DFT results

- Cu3Mg2Si (P63/mmc): r2SCAN + SOC (remark: not checked against measurements) combined area of the spin-up and spin-down Fermi surfaces 20.8 Å⁻², ⟨v_F⟩ 8.80 ×10⁵ m/s, density of states at the Fermi level 0.211 states/(eV atom)
- LiB (P63/mmc): r2SCAN (remark: not checked against measurements; the lattice has imaginary phonons at 295 K in one or more functionals) combined area of the spin-up and spin-down Fermi surfaces 17.4 Å⁻², ⟨v_F⟩ 8.58 ×10⁵ m/s, density of states at the Fermi level 0.177 states/(eV atom)
- Al5Mo (R-3c): HSE06 (remark: not checked against measurements) combined area of the spin-up and spin-down Fermi surfaces 14.0 Å⁻², ⟨v_F⟩ 7.77 ×10⁵ m/s, density of states at the Fermi level 0.207 states/(eV atom)
- L10 CdPd: TASK (remark: not checked against measurements) combined area of the spin-up and spin-down Fermi surfaces 26.3 Å⁻², ⟨v_F⟩ 13.3 ×10⁵ m/s, density of states at the Fermi level 0.225 states/(eV atom)
- AuInLi2 (F-43m): HSE06 (remark: not checked against measurements) combined area of the spin-up and spin-down Fermi surfaces 31.3 Å⁻², ⟨v_F⟩ 12.7 ×10⁵ m/s, density of states at the Fermi level 0.269 states/(eV atom)
- LuRu (Pm-3m): RPBE (remark: not checked against measurements) combined area of the spin-up and spin-down Fermi surfaces 44.1 Å⁻², ⟨v_F⟩ 6.67 ×10⁵ m/s, density of states at the Fermi level 1.10 states/(eV atom)
- FeSi-type AlPt: LAK (remark: not checked against measurements) combined area of the spin-up and spin-down Fermi surfaces 7.68 Å⁻², ⟨v_F⟩ 6.34 ×10⁵ m/s, density of states at the Fermi level 0.127 states/(eV atom)
- Mo2Zr Laves phase: r2SCAN + SOC (remark: not checked against measurements) combined area of the spin-up and spin-down Fermi surfaces 25.4 Å⁻², ⟨v_F⟩ 6.33 ×10⁵ m/s, density of states at the Fermi level 0.503 states/(eV atom)
- RhTi2 (I4/mmm): r2SCAN (remark: not checked against measurements) combined area of the spin-up and spin-down Fermi surfaces 20.4 Å⁻², ⟨v_F⟩ 4.89 ×10⁵ m/s, density of states at the Fermi level 0.397 states/(eV atom)
- Ni2SnZr2 (P4/mbm): RPBE (remark: not checked against measurements; the lattice has imaginary phonons at 295 K in one or more functionals) combined area of the spin-up and spin-down Fermi surfaces 18.3 Å⁻², ⟨v_F⟩ 4.12 ×10⁵ m/s, density of states at the Fermi level 0.541 states/(eV atom)
- delta-AuSn (P63/mmc): LAK (remark: not checked against measurements) combined area of the spin-up and spin-down Fermi surfaces 27.3 Å⁻², ⟨v_F⟩ 12.7 ×10⁵ m/s, density of states at the Fermi level 0.320 states/(eV atom)
- D022 Ni3V: RPBE (remark: not checked against measurements) combined area of the spin-up and spin-down Fermi surfaces 24.9 Å⁻², ⟨v_F⟩ 3.36 ×10⁵ m/s, density of states at the Fermi level 0.627 states/(eV atom)
- TiSi2-type Ge2Ti, a < b < c axis setting: RPBE (remark: not checked against measurements) combined area of the spin-up and spin-down Fermi surfaces 21.1 Å⁻², ⟨v_F⟩ 6.55 ×10⁵ m/s, density of states at the Fermi level 0.375 states/(eV atom)
- Ti5Si3 (P63/mcm): PBEsol (remark: not checked against measurements) combined area of the spin-up and spin-down Fermi surfaces 14.2 Å⁻², ⟨v_F⟩ 2.78 ×10⁵ m/s, density of states at the Fermi level 0.501 states/(eV atom)
- TiAl3-type Pd3Ta: LAK (remark: not checked against measurements) combined area of the spin-up and spin-down Fermi surfaces 20.6 Å⁻², ⟨v_F⟩ 6.46 ×10⁵ m/s, density of states at the Fermi level 0.327 states/(eV atom)
- AsCu2 (P4/nmm): LAK (remark: not checked against measurements) combined area of the spin-up and spin-down Fermi surfaces 29.0 Å⁻², ⟨v_F⟩ 8.43 ×10⁵ m/s, density of states at the Fermi level 0.313 states/(eV atom)
- IrZr (Cmcm): r2SCAN (remark: not checked against measurements) combined area of the spin-up and spin-down Fermi surfaces 17.7 Å⁻², ⟨v_F⟩ 6.43 ×10⁵ m/s, density of states at the Fermi level 0.334 states/(eV atom)
- C15 Be2Cu: LAK (remark: not checked against measurements) combined area of the spin-up and spin-down Fermi surfaces 22.8 Å⁻², ⟨v_F⟩ 9.38 ×10⁵ m/s, density of states at the Fermi level 0.139 states/(eV atom)
- CaAg2Ge2 (I4/mmm): PBEsol (remark: not checked against measurements) combined area of the spin-up and spin-down Fermi surfaces 20.2 Å⁻², ⟨v_F⟩ 9.25 ×10⁵ m/s, density of states at the Fermi level 0.274 states/(eV atom)
- cubic Sn3Y: r2SCAN (remark: not checked against measurements) combined area of the spin-up and spin-down Fermi surfaces 33.6 Å⁻², ⟨v_F⟩ 11.0 ×10⁵ m/s, density of states at the Fermi level 0.545 states/(eV atom)
- MnP-type NiSi (Pnma): LAK (remark: not checked against measurements) combined area of the spin-up and spin-down Fermi surfaces 24.2 Å⁻², ⟨v_F⟩ 7.48 ×10⁵ m/s, density of states at the Fermi level 0.249 states/(eV atom)
- In (I4/mmm): LAK (remark: not checked against measurements) combined area of the spin-up and spin-down Fermi surfaces 41.8 Å⁻², ⟨v_F⟩ 17.5 ×10⁵ m/s, density of states at the Fermi level 0.397 states/(eV atom)
- η2-AlCu: HSE06 (remark: not checked against measurements) combined area of the spin-up and spin-down Fermi surfaces 25.0 Å⁻², ⟨v_F⟩ 13.5 ×10⁵ m/s, density of states at the Fermi level 0.166 states/(eV atom)
- CrB-type ScSi (Cmcm): RPBE (remark: not checked against measurements) combined area of the spin-up and spin-down Fermi surfaces 20.2 Å⁻², ⟨v_F⟩ 4.48 ×10⁵ m/s, density of states at the Fermi level 0.546 states/(eV atom)
- full-Heusler Ga2LiRh: RPBE (remark: not checked against measurements) combined area of the spin-up and spin-down Fermi surfaces 37.7 Å⁻², ⟨v_F⟩ 8.37 ×10⁵ m/s, density of states at the Fermi level 0.433 states/(eV atom)
- ZrNi2Al5 (I4/mmm): RPBE (remark: not checked against measurements) combined area of the spin-up and spin-down Fermi surfaces 17.6 Å⁻², ⟨v_F⟩ 5.62 ×10⁵ m/s, density of states at the Fermi level 0.315 states/(eV atom)
- Heusler AlNi2Zr: r2SCAN + SOC (remark: not checked against measurements; the lattice has imaginary phonons at 295 K in one or more functionals) combined area of the spin-up and spin-down Fermi surfaces 31.6 Å⁻², ⟨v_F⟩ 3.96 ×10⁵ m/s, density of states at the Fermi level 0.767 states/(eV atom)
- LiPt7 (Fm-3m): PBEsol (remark: not checked against measurements) combined area of the spin-up and spin-down Fermi surfaces 58.7 Å⁻², ⟨v_F⟩ 5.28 ×10⁵ m/s, density of states at the Fermi level 1.17 states/(eV atom)
- α-MoSi2: r2SCAN (VASP) (remark: not checked against measurements) combined area of the spin-up and spin-down Fermi surfaces 5.16 Å⁻², ⟨v_F⟩ 6.41 ×10⁵ m/s, density of states at the Fermi level 0.0683 states/(eV atom)
- B2CoW2 (Immm): HSE06 (remark: not checked against measurements; this method has a lower state, which isn't used) combined area of the spin-up and spin-down Fermi surfaces 29.7 Å⁻², ⟨v_F⟩ 5.24 ×10⁵ m/s, density of states at the Fermi level 0.411 states/(eV atom)
- Cu2GeLi (Fm-3m): TASK (remark: not checked against measurements) combined area of the spin-up and spin-down Fermi surfaces 32.6 Å⁻², ⟨v_F⟩ 11.8 ×10⁵ m/s, density of states at the Fermi level 0.217 states/(eV atom)
- GeNi2Sr (P63/mmc): r2SCAN (remark: not checked against measurements) combined area of the spin-up and spin-down Fermi surfaces 28.4 Å⁻², ⟨v_F⟩ 6.32 ×10⁵ m/s, density of states at the Fermi level 0.549 states/(eV atom)